Calculated properties

crystal, symmetry, system, expt., theory, remark, result
Cs₂WO₆Se, Pnma, (112) surface plane, -, r²SCAN, perhaps lowered by a distortion, surface energy per unit area 0.28 J/m^2
Sc₇Y₆Te₁₄, R3̄, "wavelength: 633, thickness: 10", -, "r²SCAN, from the optical spectrum", -, Drude plasma energy ħω_p 3.30 eV
V₃GaO₉, C2/c, -, -, r²SCAN, -, net magnetization 0.00 μB per atom
Al₁₄Zn₃Ta₂Si, P4/mmm, -, -, r²SCAN, -, calculated density 5.14 g cm⁻³; E_compound − E_competing phases 114 meV per atom; cohesive energy of the solid 3.80 eV/atom; electronic density of states at the Fermi level N(EF) 0.33 per eV per atom
V₃Ni₂CuCa₂O₁₂, P2₁/c, -, -, r²SCAN+U, -, maximum local magnetic moment 1.70 Bohr magnetons; saturation magnetic polarisation Js 0.00 T; energy by which FM order is favored over the best competing order -4 meV per magnetic atom
AlGaZn, P3m1, -, -, PBEsol, -, net magnetization 0.00 μB per atom
Pt₅Ca, P6/mmm, -, -, r²SCAN, -, cell volume per atom 18.1 Å³ per atom
Sc₂Ba₃O₆, I4/mmm, -, -, r²SCAN, -, r2SCAN high-frequency relative permittivity 3.99
AlPbSrGeO₆, F4̄3m, -, -, r²SCAN+rVV10, -, enthalpy of formation -2.29 eV/atom
Lu₃CaCO₃, Pmmm, -, -, r²SCAN, -, transparency bandwidth above the lowest plasmon energy 0.43 eV; spectral width of the hyperbolic region 0.02 eV; chroma 9; L* value 43; a* (CIE 1976 L*a*b*) 0.00; b* value -9
ordered In₀.₄Al₀.₆Sb, Cmc2₁, -, -, r²SCAN+rVV10, -, enthalpy of formation -0.22 eV/atom
Tl₄O₃, P2₁/m, -, -, r²SCAN, -, net magnetization 0.00 μB per atom
SnAl₄Ga₂LiAs₇, R3m, temperature: 300, -, HSE06, -, orientation-averaged phonon thermal conductivity at room temperature excluding phonon-isotope scattering (BTE with the HSE06 hybrid functional) 15.16 W/m-K; HSE06-BTE ratio of four-phonon to total scattering for heat-conducting modes at room temperature 11.6 %; phonon MFP at 50% of cumulative κL at room temperature from the HSE06 Boltzmann transport equation 88.3 nm
BeSi2O5, Pnma, -, -, r²SCAN, -, shear modulus G 130 GPa; modulus of elasticity 321 GPa
Zr₂B₂C, R3̄m, -, -, PBEsol, -, shear modulus G 209 GPa; modulus of elasticity 486 GPa
La₂HPO₂, Cmcm, -, -, "r²SCAN+D4 with the gap of HSE06, with independent particles", -, extinction coefficient k of the film at 193 nm 1.18; Re(ñ) of the film at 193 nm 2.61
PbCaSr₂Se₄, P4/mmm, (110) surface plane, -, r²SCAN+rVV10, -, surface energy per unit area 0.67 J/m^2
CaSbS₂F, Pca2₁, treated as non-magnetic, -, r²SCAN+rVV10, -, calculated density 3.90 g cm⁻³; cohesive energy of the solid 4.36 eV/atom
alpha-Ga2O3, R-3c, -, "Ga2O3 (β, monoclinic, C2/m): formation enthalpy = -1089.1 kJ/mol, or -2.2576 eV/atom", r²SCAN+U, -, enthalpy of formation -2.16 eV/atom
SnGaAgSiP₄, Pc, -, -, r²SCAN, -, calculated density 4.36 g cm⁻³; E_compound − E_competing phases 28 meV per atom; cohesive energy of the solid 3.60 eV/atom
VTl₂O₄, P2₁/m, -, -, r²SCAN+U, -, net magnetization 0.00 μB per atom
TaZr₃O₃NS₄, C2/m, -, -, r²SCAN, -, enthalpy of formation -2.30 eV/atom
Po2Te3, R-3m, (01-15) surface, -, PBEsol, -, work function φ 4.56 eV
nitrosonium hexafluoroarsenate ((NO)(AsF₆)), I2₁3, -, -, r²SCAN+rVV10, -, calculated density 3.27 g cm⁻³; E_compound − E_competing phases -72 meV per atom; cohesive energy of the solid 3.58 eV/atom